First-principles data

amorphous In-Ga-Zn oxide (In:Ga:Zn = 5:1:6), Zn atom (bonded to 4 O; 2.91 Å from the defect) at an O vacancy holding one H (charge -1; as H on metal; the missing O was bonded to 1 In, 1 Ga and 2 Zn; nearest metals Zn at 2.0 Å, In at 2.1 Å, Zn at 2.3 Å, Ga at 2.4 Å and Zn at 2.9 Å)
functional: LAK on r²SCAN geometries
remark: such values missed their lab check; a learned potential made the glass; it may ionize in a larger cell; metals trap two of the electrons, and in HSE06 such forms are almost never as stable as charge +1; the sign means little, as η is near 1
⁶⁷Zn quadrupolar coupling constant C_Q: 21.6 MHz

CF2 adsorbed on fluorinated bixbyite Y2O3(111) with 3.1 bridging F per nm², coverage 0.52 per nm², intact
functional: RPBE-D3//r²SCAN+rVV10
remark: not checked against measurements; at best metastable, as a reacted form is lower in r2SCAN+rVV10
E_slab+ads − E_slab − E_ads,free: -1.59 eV

the reaction CoH* → Co* + H* on Co(0001)
functional: harmonic transition-state theory on RPBE//rev-vdW-DF2
remark: the saddle is mainly another motion than the bond's breaking
log10 of the rate constant of the forward reaction in s⁻¹ at 200 °C: 12.5
log10 of the rate constant of the forward reaction in s⁻¹ at 300 °C: 12.6
log10 of the rate constant of the forward reaction in s⁻¹ at 400 °C: 12.7
log10 of the reverse rate coefficient in s⁻¹ per surface site at 300 °C, for unit coverages of the reacting species: 10.2

aqueous GeH(GeH3)2-H + NH2O⁻ reaction (Ge–H scission in a cluster model of Ge), 3 further explicit waters, etchant at 1 mol/L, direct path with no adduct
functional: ωB97M-V/C-PCM//B3LYP-D4
remark: this method missed its lab check; ωB97M-V's barriers for Ge and SiGe are far above those from measured etch rates
Gibbs free energy of activation ΔG‡ at 25 °C for the greatest climb from the reactants or any previously reached minimum: 119.1 kJ/mol
log10 of the Eyring rate constant per bond (s⁻¹) at 25 °C and 1 M etchant: -8.1

freestanding (100)-oriented film of θ-phase Al2O3 (C2/m, 6 cation layers thick), indexed on a 11.8 × 2.9 × 5.6 Å cell, 2×1 cell, with 5 H2O taken up on each face per 33 Å² cell
functional: PBEsol on r²SCAN+rVV10 geometries
remark: not checked against measurements
excess energy over the bulk corundum-type α phase (space group R-3c) and isolated H2O at 0 K: -98.6 meV per cation
energy of the crystal that it was cut from relative to the bulk α (corundum, R-3c) phase: 94.7 meV per cation

(2×2)-O/Ru(0001) (0.25 ML, hcp hollow), O atom (bonded to C, and to Ru of the surface) of intact adsorbed HCOOH, coverage 0.99 per nm²
functional: r²SCAN+rVV10
d(O–C): 1.23 Å
O–Ru bond length to the surface: 2.15 Å
z − z(top heavy atom of the adsorbate-free surface): 1.0 Å

low-density amorphous InGaZnO4 (5.24 g/cm³), O atom (bonded to 2 In and 2 Zn at 1.97 to 2.29 Å), defect-free, quenched sample 5
functional: r2SCAN meta-GGA
remark: such values missed their lab check; a learned potential made the glass
electric quadrupole coupling constant C_Q of the O-17 nucleus: -1.84 MHz
asymmetry η_Q of the quadrupole coupling tensor: 0.09

SiO2(101) (α-cristobalite, single SiOH: 4.9 nm⁻²), Si atom (in Cl2Si; bonded to 2 Cl, and to O of the surface) of the adsorbed product of the step O-Si(nPr)Cl2* + H → O-SiCl2* + C3H8 (earlier: Si(nPr)Cl3 binds at O-H and loses Cl as HCl), coverage 0.61 per nm²
functional: HSE06 ΔSCF on r²SCAN+rVV10 geometries
remark: its lab check passed, but had no case like this; the product may have lower forms
silicon 2p3/2 ionisation energy referred to the adsorbate-free surface's vacuum level after calibration against a single measured line: 108.99 eV
Si 2p3/2 CLS relative to the substrate component: 0.30 eV

cubic Laves phase NaAu2, r2SCAN structure
functional: r²SCAN + spin-orbit coupling
average carrier speed at the Fermi level: 9.95 ×10⁵ m/s

the gas-phase dissociative ionization e⁻ + SbOCl3 → SbOCl2⁺ (rearranged) + Cl + 2 e⁻
functional: ωB97M-V//ωB97X-D3(BJ)
remark: not checked against measurements
thermodynamic threshold energy at 0 K: 11.85 eV

interstitially incorporated Rh in amorphous TiB2, relaxed from the largest voids, mean over sites
functional: PBEsol on r²SCAN geometries
remark: not checked against measurements; a learned potential made the glass; the glass settled further at some sites
insertion energy relative to bulk Rh: -1.24 eV

TiSi2 in Fddd, Ge on Si's site at the stacking fault on (001), with a shift of 1/4[110], axes b < a < c
functional: RPBE on r²SCAN geometries
remark: not checked against measurements
segregation energy at the site closest to the fault plane (negative = bound): -0.024 eV

HfO2 (amorphous), one He atom, at one cell's bottleneck, in a ring of 4 Hf and 4 O atoms, centred 1.38 Å from the nearest atom of the undisturbed glass, closest contact He to O 1.94 Å
functional: r²SCAN+rVV10
remark: not checked against measurements; a learned potential made the glass; bonds of the glass change
permeation energy barrier ΔE_perm (top of the easiest pathway through the glass, with the free gas as zero): 2.25 eV
diffusion barrier (highest point on the lowest-barrier path through the glass, relative to the lowest-energy site): 1.86 eV
permeation-barrier zero-point correction ΔE_ZPE: 0.09 eV

F at an interstitial site in amorphous In-Zn oxide (In:Zn = 5:1 at. ratio), at a site where it rests at charge -1 as a fluoride ion, with F bonded to In at 2.14 Å, In at 2.21 Å, Fermi level at the conduction band minimum, against ½F2
functional: HSE06 hybrid DFT
remark: a learned potential made the glass; not checked against measurements; one site in one model
E_form, charge state -1: -2.82 eV

Si dangling bond with two Si and one O back bonds near the Si(001)/HfSiO4 interface, 0.6 Å into the Si from interface 2, the lower (001) face of Si against HfSiO4, total charge +1, reaction: Si-H + H on an anion → bare Si + H2
functional: HISS
remark: one path at one site in one model; the reactants have a lower arrangement; the same calculation in HSE06 missed its lab check
energy of the reaction's starting structure, taking an isolated uncharged dangling bond plus free H2 plus a hole at the silicon valence-band top as zero: -1.16 eV

Al-substituted rutile TiO2 (16-f.u. supercell, 2 Al_Ti, 1 oxygen vacancy), lowest arrangement found, (100) film at +2% biaxial strain, space group P1
functional: r²SCAN+rVV10
remark: not checked against measurements; the rutile cell can't hold a distortion that may lower it
strain energy referenced to the fully relaxed, stress-free cell: 24.4 meV per formula unit
mean in-plane stress (positive for tension): 6.2 GPa

H-terminated Si0.5Ge0.5(100)-(2×1) (one H per dimer atom), reaction Ge-H* + SiH2Cl2 → Ge-Cl* + SiH3Cl, 1.22 nm² cell
functional: r²SCAN+rVV10
remark: one random arrangement of the alloy
d_TS(Ge–Cl) of the bond formed in the reaction: 2.71 Å
d_TS(Si–H) of the bond formed in the reaction: 1.54 Å
Ge–H separation at the saddle point for the bond that breaks: 1.86 Å
Si–Cl separation at the saddle point for the bond that breaks: 2.53 Å
lower limit of the transition-state imaginary frequency: 123 cm^-1
ZPE(TS) − ZPE(separated reactants): 0.00 eV

In-Ga-Zn oxide (amorphous, 2:2:1 metal atomic ratio), Ga atom (bonded to 6 O at 1.88 to 2.16 Å), defect-free, quenched sample 5
functional: LAK on r²SCAN geometries
remark: such values missed their lab check; a learned potential made the glass
⁷¹Ga C_Q: -25.1 MHz

carborundum in F-43m, #216, phosphorus at a substitutional carbon site at the extrinsic stacking fault on the (111) plane, charge +1
functional: r2SCAN meta-GGA
Q_Bader(P), site nearest the fault plane: -2.18 e
d_NN(P), site closest to fault plane: 2.148 Å
net atomic charge of P from Bader analysis, far from the fault: -2.18 e
shortest bond length of P in the bulk-like region away from the fault: 2.143 Å

AlN with dual cation substitution by Zn (8.33%) and Si (8.33%) in the layered-hexagonal (h-BN-type) phase, layers held planar, stress-free, one quasi-random Al40Zn4Si4N48 cell
functional: r²SCAN+rVV10
average AIM (Bader) charge of Al: 2.53 e
average AIM (Bader) charge of Zn: 1.16 e
average AIM (Bader) charge of Si: 3.16 e
average AIM (Bader) charge of N: -2.46 e

gas-phase dissociative ionization e⁻ + Sn(NEtMe)3 → Sn(NEtMe)2⁺ + NEtMe + 2 e⁻
functional: PBE0-D3(BJ)//ωB97X-D3(BJ)
remark: not checked against measurements
thermodynamic threshold energy at 0 K: 7.61 eV

reaction MoH2Cp2(g) + 2 SiH3CH3(g) → MoSi2(s) + 6 C2H2(g) + 6 H2(g)
functional: CCSD(T) with measured sublimation enthalpies and rev-vdW-DF2's formation energy of the solid
ΔH_rxn(298 K): 10.64 eV

gaseous Ru(O)H⁻, triplet, anion of: hydridooxoruthenium
functional: B2GP-PLYP-D3(BJ)//ωB97X-D3(BJ)
remark: the singlet is spin-contaminated, so the true gap is probably about twice this; a ground state's spin is unsure; spin-contaminated
ΔE_elec(singlet − triplet): 0.09 eV

Zr–Bi pair (neutral atoms, isolated), lowest electronic state found, relative to the separate atoms
functional: scalar-relativistic MP2
remark: not checked against measurements; lacks spin-orbit coupling, which matters here
pair interaction energy at an interatomic distance of 1.1 Å: 197.9 eV
pair interaction energy at an interatomic distance of 1.2 Å: 133.3 eV
pair interaction energy at an interatomic distance of 1.3 Å: 90.47 eV
pair interaction energy at an interatomic distance of 1.4 Å: 61.37 eV
pair interaction energy at an interatomic distance of 1.5 Å: 41.54 eV
pair interaction energy at an interatomic distance of 1.6 Å: 28.03 eV